crystal  case  theory  remark  result
half-OH, half-H terminated Si(100)-(2×1) surface (one of each per dimer, every OH on the same side of the row)  etch step (*Si)2(*SiH)Si(OH) + HF(g) → (*Si)2(*SiH)SiF + H2O(g) (HF replacing OH), lateral cell area of 1.18 nm²  ωB97M-V//r²SCAN+rVV10 with a CCSD(T) cluster correction  r2SCAN+rVV10 missed its lab check on barriers  ΔE‡ relative to the adsorbed state 1.02 eV; transition-state energy relative to the separated reactants 0.38 eV; reverse reaction barrier with the products still adsorbed 1.09 eV
a-SiO2 (4.1 OH/nm²)  reaction O-H* + LaCp3 → O-La(C5H5)2* + CpH (LaCp3 = tris(cyclopentadienyl)lanthanum), lateral cell area: 1.45 nm²  ωB97M-V//r²SCAN+rVV10  r2SCAN+rVV10 missed its lab check on barriers; one patch of a glass that a learned potential made; the slab has a lower form  ΔE‡ (from the adsorbed state) 0.79 eV; transition-state energy relative to the separated reactants -0.80 eV